Formula	Case	Method	Remark	Result
amorphous InGaZnO4 of low density (5.24 g/cm³)	O atom (neighbours Zn at 1.94 Å (which has 4 O), In at 2.09 Å (5 O), Zn at 2.10 Å (4 O), In at 2.23 Å (5 O); 2.66 Å from the defect) at interstitial H (charge 0; as H on metal; nearest metals Zn at 1.8 Å, Ga at 3.1 Å, Zn at 3.2 Å, In at 3.2 Å and In at 3.3 Å)	DFT (r2SCAN)	a learned potential made the glass; this form is never the stable one in HSE06	net s spin on the atom (in its PAW sphere) 0.002 electrons; net p spin on the atom (in its PAW sphere) 0.047 electrons
amorphous Ga-Zn oxide (Ga:Zn = 1:1)	Ga atom (neighbours O at 1.83, 1.83 and 1.92 Å; nearest metal Ga at 2.61 Å; 4.38 Å from the defect) with the most spin in its sphere at an O vacancy holding one H (charge 0; as H on metal; the missing O was bonded to 3 Ga; nearest metals Ga at 1.8 Å, Ga at 1.9 Å, Ga at 2.3 Å, Zn at 3.1 Å and Zn at 3.2 Å)	LAK on r2SCAN geometries	a learned potential made the glass; this form is never the stable one in HSE06	net s spin on the atom (in its PAW sphere) 0.087 electrons; net p spin on the atom (in its PAW sphere) 0.100 electrons; net d spin on the atom (in its PAW sphere) 0.011 electrons
amorphous Ga-Zn-O with Ga:Zn = 5:1	Ga atom (neighbours O at 1.84, 1.87 and 1.92 Å; nearest metal Ga at 2.98 Å; 1.61 Å from the defect) with the most spin in its sphere at an O vacancy (charge +1; the missing O was bonded to 2 Ga and 1 Zn; nearest metals Ga at 1.6 Å, Zn at 2.0 Å, Ga at 2.5 Å, Ga at 2.8 Å and Ga at 3.2 Å)	LAK on r2SCAN geometries	a learned potential made the glass; this form is never the stable one in HSE06	net s spin on the atom (in its PAW sphere) 0.155 electrons; net p spin on the atom (in its PAW sphere) 0.123 electrons; net d spin on the atom (in its PAW sphere) 0.001 electrons